amorphous SiO2 MIM capacitor with (110)-oriented Mo electrodes, 1.8 added O atoms per nm² and one Mo replaced by Si, interface 1, first electrode layer from the oxide, 6 molybdenum and 2 oxygen neighbours, N = 8.9×10¹³ cm⁻²; r2SCAN meta-GGA (remark: one site in one model; includes another atom's leaving its site); length of the Si atom's shortest bond, to Mo: 2.59 Å; Bader charge of the Si atom: -0.53 e